First-principles data

According to HSE12, a neutral iron-on-aluminum antisite (Fe_Al) in Y2Fe3Al [R-3m, No. 166] (24-atom supercell) has a mean density of states in a window of roughly ±0.4 eV centred on E_F of 0.489 states/eV per atom, a spin polarization around the Fermi energy of -15.52 % and a highest spin magnetic moment among all atomic sites of 3.164 μ_B.
At the DFT-LDA level, iridium replacing magnesium (Ir_Mg) in spinel Mg2VO4 (1 out of 8) shows a mean density of states in a window of roughly ±0.4 eV centred on E_F of 0.365 states/eV per atom, a spin polarization around the Fermi energy of 83.77 %, a total spin magnetic moment of the cell of 5.005 μ_B and a highest spin magnetic moment among all atomic sites of 1.119 μ_B.
According to DFT (PBEsol), cadmium replacing aluminum (Cd_Al) (site 1 of 5) in WMoAl10 [P312, No. 149] (1 out of 30) has a mean density of states in a window of roughly ±0.4 eV centred on E_F of 0.226 states/eV per atom.
At the optB88-vdW level, Zr2MoB6 [P6/mmm, No. 191] shows a mean density of states in a window of roughly ±0.4 eV centred on E_F of 0.372 states/eV per atom.
At the DFT (PBEsol) level, tungsten replacing titanium (W_Ti) in Zr2Ti3Ir [R-3m, No. 166] (1 out of 12) shows a mean density of states in a window of roughly ±0.4 eV centred on E_F of 1.087 states/eV per atom.
At the hybrid DFT (HSE06) level, a neutral cadmium monovacancy (V_Cd) (site 2 of 4) in Cd6SSe5 [Cmmm, No. 65] (24-atom supercell) shows a mean density of states in a window of roughly ±0.4 eV centred on E_F of 0.469 states/eV per atom.
According to MS-B86bl, Ta2WGe3Si3 [C2, No. 5] has a mean density of states in a window of roughly ±0.4 eV centred on E_F of 0.300 states/eV per atom.
At the DFT (r2SCAN) level, CaMgSn6 [P4/mmm, No. 123] shows a mean density of states in a window of roughly ±0.4 eV centred on E_F of 0.425 states/eV per atom.
At the r2SCAN+SOC level, molybdenum replacing tin (Mo_Sn) in A15 Nb3Sn [Pm-3n, No. 223] (1 out of 8) shows a mean density of states in a window of roughly ±0.4 eV centred on E_F of 0.968 states/eV per atom.
According to hybrid DFT (HSE06), HfTi3Pd2 [P4mm] has a mean density of states in a window of roughly ±0.4 eV centred on E_F of 0.529 states/eV per atom.
According to TM, a neutral hafnium monovacancy (V_Hf) (site 1 of 4) in Hf4S3Se3Te2 [P3m1, No. 156] (36-atom supercell) has a mean density of states in a window of roughly ±0.4 eV centred on E_F of 0.347 states/eV per atom.
At the DFT (r2SCAN) level, copper replacing zinc (Cu_Zn) in Mg2Zn3Al [R-3m, No. 166] (1 out of 12) shows a mean density of states in a window of roughly ±0.4 eV centred on E_F of 0.299 states/eV per atom.
According to SOGGA, Co2Pt2Ni4Si3Ge [I4mm] has a mean density of states in a window of roughly ±0.4 eV centred on E_F of 0.705 states/eV per atom.
At the DFT (PBEsol) level, perovskite RbCuF3 [I4/mcm, No. 140] shows a mean density of states in a window of roughly ±0.4 eV centred on E_F of 0.287 states/eV per atom and a highest Γ-point phonon frequency of the simulation cell of 461.5 cm⁻¹.
According to r2SCAN+D3(BJ), lutetium replacing niobium (Lu_Nb) (site 2 of 2) in NbSe2 [P63/mmc, No. 194] (1 out of 12) has a mean density of states in a window of roughly ±0.4 eV centred on E_F of 0.569 states/eV per atom.
According to DFT (r2SCAN), Y8As3Te4Se [R-3m, No. 166] has a mean density of states in a window of roughly ±0.4 eV centred on E_F of 0.379 states/eV per atom.